First-principles data

At the B2GP-PLYP-D3(BJ)//ωB97X-D3(BJ) level, the process e⁻ + SiF2(NH2) → SiF2 + NH2⁻ (dissociative attachment, gas phase) (remark: not checked against measurements) shows a thermochemical threshold at 0 K of 1.93 eV. At the r²SCAN-D4//ωB97X-D3(BJ) level, the gas-phase dissociative electron attachment e⁻ + Ni(acac) → Ni⁻ + acac (acac: acetylacetonato) (remark: not checked against measurements) shows a thermochemical threshold at 0 K of 3.15 eV. According to rev-vdW-DF2, CCCHCHCCHO adsorbed on Mo(111) has a net Bader charge of the adsorbate of -2.97 e, a work function shift on adsorption at 1 adsorbate per 1.2 nm² of -0.12 eV and a highest harmonic vibrational frequency of the adsorbate of 3053 cm⁻¹. At the optB88-vdW//rev-vdW-DF2 level, the step in which adsorbed Ir(CH2CHCHCH2) and adsorbed O react to give adsorbed Ir(CH2CHCCH2) and adsorbed OH on Ir(111) (remark: this method puts whole depositions too far uphill) shows a ΔE_r (each adsorbed species calculated separately) of 0.49 eV. According to HISS, oxygen vacancy near the a-SiO2/a-InGaZnO4 interface (5.9 Å into the amorphous SiO2 from interface 2, total charge 0, reaction: Si-Si + H2 → Si-H + H-Si) (remark: one path at one site in one model; may include a change elsewhere in the stack; not checked against measurements) has an initial-state energy relative to the isolated neutral site and gas-phase H2 of 0.02 eV, an energy of the transition state with respect to the neutral site plus free H2 of 2.69 eV and an energy of the reaction-path end point relative to the neutral site and H2 at infinite separation of 0.42 eV. At the DFT-PBEsol level, a v_{W} center in tungsten (W) (Im-3m) (in a larger cell of 250 sites) (remark: the same calculation in r2SCAN missed its lab check on diffusion in compounds, but not in pure metals) shows an activation energy for migration of 1.75 eV. At the B2GP-PLYP-D3(BJ)//ωB97X-D3(BJ) level, the gas-phase ion-pair formation e⁻ + (CH2SiCl2)2 → C2H4Cl3Si2⁺ (SMILES Cl[Si]1C[Si](Cl)(Cl)C1) (rearranged) + Cl⁻ + e⁻ (parent molecule: 1,1,3,3-tetrachloro-1,3-disilacyclobutane) (remark: not checked against measurements) shows a thermochemical threshold at 0 K of 8.37 eV. According to HSE06 + Boltzmann transport with a constant mean free path, Ta3Ge (I-4) (r2SCAN structure) (remark: the same calculation in r2SCAN missed its lab check) has a Hall carrier density at 295 K from the absolute value of the average Hall coefficient of 0.393 ×10²² cm⁻³ and a Hall mobility per nanometre of carrier mean free path (T = 295 K) of 4.16 cm²/(V s). According to RPBE, B at the Ru/TiN coincidence phase boundary, (0001) plane of Ru against the Ti-terminated (111) plane of TiN (one solute atom per 1.01 nm², matched at 16:13 surface cells, rotated by 13.9°, TiN strained by 0.3% and 0.3%) (remark: the same calculation in r2SCAN missed its lab check; an idealized interface, with no sites tried inside the TiN; the conductor would break within itself first) has a ΔW_sep per solute atom (Rice-Wang), solute on the Ru fracture surface, negative for embrittlement of 0.03 eV. According to ωB97M-V//ωB97X-D3(BJ), the gas-phase dissociation PtCp(OH)⁻ (rearranged) → Pt(OH)⁻ + Cp (remark: not checked against measurements) has a fragmentation energy at 0 K of 3.18 eV. At the transition-state theory on rev-vdW-DF2//r²SCAN+rVV10 level, the reaction HfCp(NMe2)3 → C11H22HfN3* + H* (by C-H scission; HfCp(NMe2)3 = (cyclopentadienyl)tris(dimethylamido)hafnium) at a full inhibitor layer of pyrrole (bound by pyrrole → C4H4N* + ½ H2; 4.0 per nm²) on bare Cu(111) (1.48 nm² cell, gas at 10 Pa) (remark: not checked against measurements; a product has no bond to the surface, and might desorb; an unconfirmed saddle; assumes that the H is carried off; the inhibitors move aside, over an unknown barrier; with estimated vibrations) shows a common logarithm of the net per-site reaction rate in s⁻¹ at 150 °C, competition from other reactions ignored of -5.3, a common logarithm of the net per-site reaction rate in s⁻¹ at 250 °C, competition from other reactions ignored of -4.8 and a common logarithm of the net per-site reaction rate in s⁻¹ at 350 °C, competition from other reactions ignored of -4.4. According to r²SCAN+rVV10 with PBEsol's Born charges and ε∞, Ruddlesden-Popper-type Ba4Sn3O10 (stress-free, space group I4/mmm, the ideal Ruddlesden-Popper cell's axes a ≤ b, single domain at 0 K and fixed strain) has a total (electronic + ionic) dielectric constant along a of 18.5, a b-axis static k value of 18.5 and a static dielectric constant along c of 15.0. At the harmonic transition-state theory on r²SCAN+rVV10//rev-vdW-DF2 level, Rh(CO)4* → Rh(CO)3* + CO* on Rh(111) with 4.0 CO/nm² preadsorbed (1.01 nm² cell) (remark: the same calculation in rev-vdW-DF2 missed its lab check on clean surfaces' barriers; the slab's lower magnetic state isn't used) shows a 300 °C reverse rate constant per site at unit coverages, log10(k/s⁻¹) of 6.8. At the transition-state theory on rev-vdW-DF2//r²SCAN+rVV10 level, the reaction [C2H5O]* + Ru(EtCp)2 → EtCp* + [C2H5O]Ru(EtCp) (Ru(EtCp)2 = bis(ethylcyclopentadienyl)ruthenium) at a full inhibitor layer of ethanol (bound by EtOH → C2H5O* + ½ H2; 5.7 per nm²), less one molecule per cell, on bare (0001) face of ruthenium (1.57 nm² cell, gas at 10 Pa) (remark: not checked against measurements; from a constrained structure, not a true saddle; the separated products may be too high; with estimated vibrations) shows a common logarithm of the net per-site reaction rate in s⁻¹ at 150 °C, competition from other reactions ignored of -29.8, a common logarithm of the net per-site reaction rate in s⁻¹ at 250 °C, competition from other reactions ignored of -24.4 and a common logarithm of the net per-site reaction rate in s⁻¹ at 350 °C, competition from other reactions ignored of -20.7. According to PBE0-D3(BJ), gaseous AsMe2(NEt2) has a shortest As–C bond distance between the central atom and a ligand of 1.957 Å, a longest As-C bond length, centre to ligand of 1.970 Å, an interatomic distance between the central arsenic atom and the nitrogen atom of the ligand of 1.855 Å, a q(As) of the central atom, IAO of 0.68 e and an atoms-in-molecules (AIM) charge of the central As atom of 1.11 e. At the one-shot HSE06 on r²SCAN+rVV10 orbitals and geometries level, a free-standing (011) film of 8 cation layers cut from monoclinic (P21/c) HfO2 (with 1 × (O added as a peroxide) on each face per 37 Å² cell) (remark: not checked against measurements; the k-mesh can miss a band edge) shows an IP (average of both sides) of 8.02 eV, an E_vac − E_CBM averaged over both faces of 2.53 eV and a calculated band gap E_g (counting any surface states) of 5.49 eV. According to PBE0-D3(BJ)//ωB97X-D3(BJ), the gas-phase ion-pair formation e⁻ + SiCl(NHMe) → Si(NHMe)⁺ + Cl⁻ + e⁻ (remark: not checked against measurements) has a thermochemical threshold at 0 K of 7.70 eV. According to r²SCAN+rVV10, the reaction SiHSiH3(g) + H* → SiH2(SiH3)* (insertion in a surface bond) at a surface Ge atom next to Si on Si(001) surface with a 2×1 surface unit cell and H termination (2.36 nm² cell) (remark: not checked against measurements; no saddle was found) has an E_act, measured from the start of the reaction coordinate of 0.00 eV. According to RPBE + harmonic transition-state theory on rescaled r²SCAN geometries and vibrations, migration of the F interstitial in iridium oxide (IrO2) (P4_2/mnm) (in the fastest direction, along [001]) (remark: not checked against measurements; most of the impurity would be trapped at vacancies, so a measured diffusivity would be lower) has a log10 diffusivity (m²/s, T = 100 °C) of -10.1, a log10 diffusivity (m²/s, T = 400 °C) of -8.4, a log10 diffusivity (m²/s, T = 800 °C) of -7.5, an activation energy for diffusion from the Arrhenius slope at 400 °C of 0.29 eV and a common logarithm of the diffusion frequency factor D₀ in m²/s at 400 °C of -6.2. At the r²SCAN+rVV10 level, polar Pca2₁ ZrO2 containing Ca on 3.12% of cation sites together with compensating O-site vacancies on 1.56% of O sites ((001) film at -1% biaxial strain, one quasi-random Zr31CaO63 cell, uniform polarization reversal with oxygen crossing the cation planes, through Pbcm) (remark: not checked against measurements) shows a ferroelectric switching barrier of 131.7 meV per formula unit, a ΔE between final and initial polarization states, E_final − E_initial, with dopants kept on their original sites of -0.1 meV per formula unit and a half of the polarisation reversal 2P_s along the c-axis of 64.5 μC/cm2. According to LAK on r²SCAN geometries, an In atom (bonded to 6 O; 2.25 Å from the defect) at an O vacancy holding one H (charge -1; as H on metal; the missing O was bonded to 1 In, 2 Ga and 1 Zn; nearest metals Ga at 1.8 Å, In at 2.0 Å, In at 2.2 Å, Zn at 2.5 Å and In at 3.2 Å) in amorphous In-Ga-Zn oxide (In:Ga:Zn = 1:2:1) (remark: such values missed their lab check, which had only other elements; a learned potential made the glass; the structure isn't a minimum in HSE06; metals trap two of the electrons, and in HSE06 such forms are almost never as stable as charge +1) has an indium-115 quadrupolar coupling C_Q of -131 MHz. According to LAK on r²SCAN geometries, an O atom (bonded to 1 In, 1 Ga and 1 Zn; 2.85 Å from the defect) at interstitial H (charge +1; as a hydroxyl; nearest metals Zn at 2.2 Å, Ga at 2.5 Å, In at 2.6 Å, In at 2.9 Å and In at 2.9 Å) in amorphous phase of In-Ga-Zn-O with 3:1:2 cation stoichiometry (remark: such values missed their lab check; a learned potential made the glass) has an oxygen-17 quadrupolar coupling C_Q of 4.45 MHz. At the DFT-r2SCAN level, Ru diffusing by the vacancy mechanism in molybdenum monocarbide (MoC) (P-6m2) (on C's site, paired with a vacancy of C, rich limits set by the pure elements or spontaneous vacancies, ignoring other compounds) (remark: this method missed its lab check; may not be converged with the cell's size; an upper bound; diffusion in real samples may be far faster) shows an activation energy of diffusion with equilibrium vacancies, Mo-rich of 3.45 eV and an activation energy of diffusion with equilibrium vacancies, C-rich of 3.88 eV. According to r²SCAN with HSE06 band edges, a N_{Si} center in C40 molybdenum disilicide (remark: a charge may not be stable; a further charge may be stable; this method missed its lab check) has a lowest stable charge state of -5 e. According to PBE0-D3(BJ) on r²SCAN+rVV10 geometries, the reaction B-N + NH3 → B-NH2 + H-N of one molecule with one B-N bond in amorphous SiBCN with 8% H (modelled as Si28B24N54C8H10) (at one 1.44 Å bond picked as typical, with the attacked B bonded to 2 N and 1 C, and the leaving N to 2 B and 1 Si at angles of 98° and 129° to the bond) (remark: the glass is a bond-switching model; this glass's gap and easiest reactions may be those of defects) has a calculated supercell bandgap at the Γ point prior to insertion of the molecule of 3.82 eV and a calculated supercell band gap at Γ with the unreacted molecule nearby of 4.50 eV. At the DFT-r2SCAN level, an O atom (bonded to 1 In, 1 Ga and 2 Zn; 2.96 Å from the defect) at interstitial H (charge +1; as a hydroxyl; nearest metals Zn at 2.4 Å, Zn at 2.5 Å, Zn at 2.5 Å, In at 2.7 Å and Ga at 2.9 Å) in InGaZnO4 in the amorphous state (remark: such values missed their lab check; a learned potential made the glass) shows an oxygen-17 quadrupolar coupling C_Q of 3.18 MHz and an electric field gradient asymmetry parameter of 0.70. At the LDA on r²SCAN+rVV10 geometries level, a free-standing rutile (P42/mnm) SnO2(101) slab with 6 cation layers (with 1 × (O added as a peroxide) on each face per 27 Å² cell) (remark: not checked against measurements) shows a surface formation energy (mean of both faces, relative to the crystal and free O2 at 0 K) of 2.04 J/m2, a formation energy from bulk rutile (P42/mnm) and free O2 molecules at 0 K of 576.4 meV per cation, a ΔE per O added as peroxide (from bare film + O2, ΔE < 0 favourable) of 0.403 eV and an absolute electrostatic potential energy difference between the vacuum regions on either side of the slab of 0.00 eV. According to DFT-r2SCAN, O at an interstitial site in amorphous In-Zn oxide (In:Zn = 2:1 at. ratio) (at a site where it rests at charge 0 as a peroxide ion, with O bonded to Zn at 2.02 Å, In at 2.31 Å, and O bonded to In at 2.12 Å, Zn at 2.15 Å, Zn at 2.16 Å) (remark: a learned potential made the glass; not checked against measurements, and a related check on crystals missed; a single hole may be bound too weakly; one site in one model; a lower form of another sort isn't counted) has a transition level ε(0/−) measured down from the CBM of 0.09 eV, a transition level ε(−/2−) measured down from the CBM of 0.64 eV, a transition level ε(0/−) measured from the VBM of 0.69 eV and a transition level ε(−/2−) measured from the VBM of 0.14 eV. At the DFT-PBEsol level, Ce-doped polar orthorhombic HfO2 (Pca2₁) with Ce on 6.25% of cation sites ((111) film at +3% biaxial strain, one quasi-random Hf30Ce2O64 cell) (remark: not checked against measurements) shows a direction-averaged clamped-strain static permittivity of 28.8, an ε_⊥ (static, normal to the film plane, fixed strain) of 26.2, an average high-frequency dielectric constant ε_∞ of 5.29, a static dielectric constant along the long a axis at fixed strain of 23.0, a clamped static relative permittivity along b of 31.8 and a static dielectric tensor component ε_33 at fixed strain, with 3 along the polar axis c of 31.7. At the r²SCAN+rVV10 level, Ta(NMe2)5 adsorbed on amorphous SiO2 with 4.1 OH per nm² (coverage 0.69 per nm², intact) (remark: this method missed its lab check; one small patch, and a learned potential made the glass; the surface is metastable, as it has a lower form; at best metastable, as a reacted form is lower in r2SCAN+rVV10) shows an adsorption energy E_ads (negative = exothermic) of -1.18 eV. According to binary-encounter-Bethe (BEB) theory on Hartree-Fock orbitals with an ωB97M-V threshold, gaseous SbCl2(NHMe) (name: dichloro(methylamido)antimony) (remark: not checked against measurements) has a maximum total electron ionization cross section σ_max of 15.3 Å² and an energy of the electron-impact ionisation cross-section maximum of 70 eV. According to DFT-HSE06, V_In–H complex near the a-HfO2/a-In3GaZn2O8 interface (3.2 Å into the amorphous In3GaZn2O8 from interface 1) (remark: one site in one model; this method missed its lab check) has a Fermi contact coupling of 17O at the atom carrying the most spin, charge state -1 of -75.6 MHz.